Computed values

## rhombohedral In$_{3}$Al$_{2}$NSb$_{4}$ [R3m]
rSCAN results
remark: doubtful: it includes the strain energy of another functional's geometry
ΔH$_{f}$: -0.10 eV atom⁻¹

## Ti3NbZn2 [P4/mmm]
hybrid DFT (HSE06) results
ΔH$_{f}$: -0.08 eV atom⁻¹

## SC16 GaAs
PET-MAD-S 1.6 (machine-learned potential) results
ΔH$_{f}$: -0.28 eV atom⁻¹
observed: GaAs (zincblende, F-43m): formation enthalpy -74 kJ/mol

## rhombohedral Ti$_{3}$NbRu [R3m]
DFT (r2SCAN) results
ΔH$_{f}$: -0.32 eV atom⁻¹